DFT results

PBEsol ΔSCF on r2SCAN+rVV10 geometries predicts that a surface Co atom (bonded to H and 9 Co; level with the adsorbate-free surface's top heavy atom; one of 2 alike) beside the adsorbed product of the step BH3 → BH2* + H* on bare Co(0001) (coverage 1.19 per nm²) (remark: its lab check passed, but had no case like this; its calibration, in a metal, may not carry over; the product may have lower forms; about the mean of a spin-split line) has a core-level Co 2p3/2 binding energy (from the Fermi level, calibrated to one measured line) of 778.20 eV.
r2SCAN ΔSCF on r2SCAN+rVV10 geometries predicts that a surface Co atom (bonded to 7 Si, and to Hf of the adsorbate; 0.5 Å below the adsorbate-free surface's top heavy atom) beside intact adsorbed HfI4 on pristine CoSi2(111) terminated by a complete Si–Co–Si triple layer (coverage 0.91 per nm²) (remark: its lab check passed, but had no case like this; its calibration, in a metal, may not carry over; at best metastable, as a reacted form is lower) has a core-level Co 2p3/2 binding energy (from the Fermi level, calibrated to one measured line) of 778.75 eV.